When Ruddlesden-Popper Ba2ZrO4 in I4/mmm is calculated with HSE06, the theoretical maximum bandgap in the neighbourhood of the Fermi energy is 4.573 eV and the theoretical energy gap between occupied and unoccupied states is 4.573 eV.
We ran PET-OMat-S (machine-learned potential) on the (100) surface of SrIrCoB2 in I-4m2 (3.7 Å film) and found that its surface formation energy is 1.8 J/m².
We ran HSE06 on a (110) film of MgScRhPd (t ≈ 11 Å, outermost Mg atoms replaced with Cd) and found that its workfunction is 4.0 eV.
We ran r2SCAN+rVV10 on V2CoAl in I4/mmm and found that its electronic density of states near the Fermi level (within about 0.4 eV) is 0.752 states/eV per atom, its spin polarisation in the vicinity of the Fermi level is -1.11 % and its largest on-site spin moment is 0.954 Bohr magnetons.